Calculations on a parallel bilayer of ZrS2 on GaSe midway between AbbA BcA and AbbA CaB stacking (site order bottom to top, uppercase = anion, coherently strained layers) with HSE06-D3(BJ) on r2SCAN+rVV10 geometries (remark: not checked against measurements; sensitive to the layer spacing, which this method didn't relax) yield an energy relative to AbbA BcA stacking of 27.22 meV per unit cell. With rev-vdW-DF2, we obtain for a parallel bilayer of SnSe2 on GaSe in AbbA AbC stacking (site order bottom to top, uppercase = anion, coherently strained layers) (remark: not checked against measurements; sensitive to the choice of valence shells) an energy relative to AbbA BcA stacking of 74.49 meV per unit cell and an interlayer spacing between the facing atomic planes of 3.803 Å. Calculations on a parallel bilayer of PtS2 on GaS in AbbA AbC stacking (sites lettered from the bottom, anions in capitals, strained to a common lattice) with HSE06-D3(BJ) on r2SCAN+rVV10 geometries (remark: not checked against measurements; sensitive to the layer spacing, which this method didn't relax) yield an energy relative to AbbA BcA stacking of 123.52 meV per unit cell. With optB86b-vdW, we obtain for a parallel bilayer of PtSe2 on GaSe midway between AbbA BcA and AbbA CaB stacking (site order bottom to top, uppercase = anion, coherently strained layers) (remark: not checked against measurements; sensitive to the choice of valence shells) an energy relative to AbbA BcA stacking of 18.15 meV per unit cell and an interlayer spacing between the facing atomic planes of 3.189 Å. With rev-vdW-DF2 in Quantum ESPRESSO on VASP's geometries, we obtain for a parallel bilayer of SnS2 on GaS midway between AbbA BcA and AbbA CaB stacking (site order bottom to top, uppercase = anion, coherently strained layers) (remark: not checked against measurements; sensitive to the choice of valence shells) an energy relative to AbbA BcA stacking of 15.41 meV per unit cell. Calculations on a parallel bilayer of CdI2-type CaCl2 on InSe in AbbA AbC stacking (site order bottom to top, uppercase = anion, coherently strained layers) with rev-vdW-DF2 (remark: not checked against measurements; sensitive to the choice of valence shells) yield an energy relative to AbbA BcA stacking of 64.03 meV per unit cell and an interlayer spacing between the facing atomic planes of 3.773 Å.